Simulation summary

1. TiSi2C3 [P3m1], at 15 GPa: DFT (PBEsol) average DOS within approximately ±0.2 eV of the Fermi level 0.315 states/eV per atom
2. ordered Ga0.5Al0.5N [P3m1]: HSE06@PBE theoretical band-gap energy 4.2 eV
3. trigonal Se [P3121], +3% biaxial strain in the (0001) plane, other dimensions held: MACE-MPA-0+D3(BJ) (machine-learned potential) (remark: without LO-TO splitting) top zone-centre optical mode 215 cm-1; vs measured: unstrained Se (trigonal, P3121): highest zone-centre phonon = 237 cm⁻¹ (A1 mode, Raman scattering)
4. ordered BaZr0.75Hf0.25O3 [P4/mmm]: DFT (r2SCAN) theoretical minimum direct energy gap 3.974 eV
5. CuInAsCl [I212121], +2% biaxial strain in the (100) plane, other dimensions held: DFT (PBEsol) energy relative to the unstrained structure 4.397 meV atom⁻¹, mean biaxial stress (tension positive) 1.675 GPa
6. PdNi3Ge4 [Pm], at 10 GPa: PET-OMat-S (machine-learned potential) volume 13 Å³/atom
7. MnI2 [C2/m]: rev-vdW-DF2 unit-cell parameter a 7.114 Å, b lattice parameter 4.083 Å, c 6.745 Å, ρ_calc 5.233 g/cm^3, average nearest-neighbor distance ⟨dNN⟩ 2.876 Å, lattice parameter β (conventional cell) 90.19 °; vs measured: MnI2 (P-3m1): density = 5 g/cm³ (given as specific gravity)
8. palladium aluminum silicide (Pd4Al3Si) [R3]: SCAN average DOS within approximately ±0.2 eV of the Fermi level 0.196 states/eV per atom